At the hybrid DFT (HSE06) level, an O atom (bonded to 2 Si at 1.57 to 1.81 Å with an angle of 153°; 0.0 Å from the defect's centre; 3.1 Å into the amorphous SiO2 from the interface) at an O dangling bond (backed by one Si) (charge -1; 3.1 Å into the amorphous SiO2 from the interface) in a stack of SiO2 film on the Si(001) substrate in model 4 (remark: one small model of the interface) shows an oxygen partial atomic charge (IAO scheme, ground state) of -0.93 e.